| Formula | Space group | Case | Method | Remark | Result | lab value |
|---|---|---|---|---|---|---|
| La2Ni4AuSb3 | P-4m2 | neutral Sb interstitial, 30-atom cell | PBEsol | - | DOS within ~0.4 eV of E_F 0.533 states/eV per atom | - |
| rhombohedral bismuth telluride | - | - | DD-r²SCANH | - | calculated width of the largest electronic gap close to E_F 0.901 eV; calculated ε(lowest unoccupied) − ε(highest occupied) 0.901 eV | band gap 0.13 eV (trigonal) |
| rhombohedral NbLaCa2O6 | R3 | P_{O} (next to 2 Ca, 1 La and 1 Nb), site fraction 1/18 | HSE06 | - | substitutional energy 6.1 eV | - |
| orthorhombic Zn5Ir6Ge | Cmmm | (010) slab, 6.4 Å thick layer | HSEsol | - | calculated bandgap 0.0 eV | - |
| monoclinic Rb2TeN2 | C2/c | O_{N}, site fraction 1/12 | SOGGA | - | M_tot per cell 0.999 Bohr magnetons; largest local magnetic moment (spin contribution) 0.418 Bohr magnetons | - |
| orthorhombic Ti2Hf3C2N3 | Imm2 | - | PBEsol+DMFT | - | largest screened d-shell local moment in the paramagnetic phase 0.098 Bohr magnetons; instantaneous d-shell moment (maximum over sites) 1.467 Bohr magnetons | - |
| tetragonal AgY5Mg4 | P4/mmm | - | mBEEF | - | DOS within ~0.4 eV of E_F 0.893 states/eV per atom | - |
| Ni5O8 | R-3m | neutral O interstitial, 26-atom cell | PBEsol | doubtful: a reported test of magnetic order or of stability may not show what is said of it | M_tot per cell 3.865 Bohr magnetons | - |
| Zn3Hf2 | - | (001)-oriented slab, thickness of about 8 Å, with substitution of the outermost Zn by Hg | HISS | - | workfunction 4.9 eV | - |
| YFeGe2 | R-3m | - | r2SCAN | not the ground state; doubtful | cell volume per atom 18 A^3/atom | - |
| Co2Pt | - | (001) film, about 11 Å thick, with Fe for the outermost Co | r2SCAN | doubtful | DOS spin polarization near E_F -67.87 % | - |
| orthorhombic Pt5Mn | Cmmm | (010) slab, 11.7 Å thick layer | PBEsol | - | average nearest-neighbour interatomic distance 2.682 Å; film thickness (nucleus to nucleus) 9.557 Å; minimum distance between any two atoms 2.652 Å | - |
| tetragonal Ru3MnV2 | P4/mmm | (110) slab, 8.5 Å thick layer | PBEsol | not the ground state | DOS within ~0.2 eV of E_F 1.004 states/eV per atom; DOS spin polarization near E_F 11.29 %; largest local magnetic moment (spin contribution) 3.618 Bohr magnetons | - |
| monoclinic Ga2Ag3Sr | C2/m | (110) slab, 8.2 Å thick layer | r2SCAN | - | average nearest-neighbour interatomic distance 2.693 Å; film thickness (nucleus to nucleus) 7.715 Å; minimum distance between any two atoms 2.490 Å | - |
| triclinic Ta2NiF12 | P-1 | 2D sheet, 1L nanosheet | r²SCAN+rVV10 | - | largest local magnetic moment (spin contribution) 1.774 Bohr magnetons | - |
| monoclinic NbK2Cl2Br4 | C2/m | (001) slab, 17.7 Å thick layer | LDA | doubtful: the cell may not be fully relaxed | workfunction 4.3 eV | - |
| Ti2TaGe | P4/mmm | (110) surface, 9.4 Å film | r²SCAN+SOC | - | surface formation energy 1.9 J/m² | - |
| Pd2AgGa | - | (110) film, about 8 Å thick, with Li for the outermost Ag | BEEF-vdW | - | calculated bandgap 0.0 eV | - |
| monoclinic Zn7MgS5Te3 | Cm | Bi_{S} (site 4 of 5), site fraction 1/10 | LDA | doubtful: the moment doesn't fit the electron count, so bands are partly filled on this k-mesh | M_tot per cell 0.772 Bohr magnetons; largest local magnetic moment (spin contribution) 0.348 Bohr magnetons | - |
| cubic cadmium selenide | F-43m | - | r2SCAN | - | direction-averaged hole mass m_h (harmonic mean) 0.232 m₀ | CdSe (P63mc): hole mass 0.6 m_e (density-of-states) |
| monoclinic AlIn3P2Sb2 | Pm | Sn_{In} (site 3 of 3), site fraction 1/12 | PBEsol | - | substitutional energy 0.8 eV | - |
| TaFe4Rh | F-43m | Ru substituting for Fe, 1 in 16 | PET-OMat-S (machine-learned potential) | - | substitutional energy 0.4 eV | - |
| rhombohedral Ga2ZnRuSc4 | R-3m | (10-10) slab, 4.0 Å thick layer | r2SCAN | - | workfunction 3.4 eV | - |
| MnFe6Ge6 | P6/mmm | Ga substituting for Ge (site 1 of 3), 16.7% Ga | r2SCAN | - | DOS within ~0.4 eV of E_F 0.406 states/eV per atom; DOS spin polarization near E_F -26.99 %; M_tot per cell 16.81 Bohr magnetons; largest local magnetic moment (spin contribution) 4.012 Bohr magnetons | - |
| Ga10PdLa2 | - | (101)-oriented slab, around 13 Å in thickness, indices relative to the ordered structure's axes | PBEsol | - | lattice parameter a 4.378 Å; lattice constant b 26.29 Å; average nearest-neighbour interatomic distance 2.632 Å; vertical height h between the lowest and highest atoms 12.35 Å | - |
| rhombohedral Cu3Ag2 | R-3m | (10-11) slab, 4.7 Å thick layer | vdW-DF-cx | - | calculated bandgap 0.0 eV | - |
| hexagonal Ga3PtZr2 | P63/mmc | neutral Ga_{Pt}, 36-atom simulation cell | r2SCAN | - | DOS within ~0.4 eV of E_F 0.654 states/eV per atom | - |
| GdP (gadolinium phosphide) | - | (001)-oriented slab, thickness of about 8 Å, with substitution of the outermost Gd by Y | HSE06 | - | calculated bandgap 0.0 eV | - |
| NaMnO4 | P21/c | neutral O vacancy (site 4 of 4), 24-atom cell | r2SCAN | - | average outward displacement of the defect's nearest neighbors 1.102 Å; maximum host-atom displacement 1.138 Å | - |
| hexagonal Bi2GaZr6 | P-62m | (10-10) slab, 19.9 Å thick layer | r2SCAN | - | workfunction 3.6 eV | - |
| monoclinic BaSbAsP | Cm | - | SOGGA11 | - | calculated bandgap 0.0 eV | - |
| delafossite CoPdO2 | - | Pt_{Pd}, 25% Pt doping | BLYP | - | DOS within ~0.4 eV of E_F 0.293 states/eV per atom | - |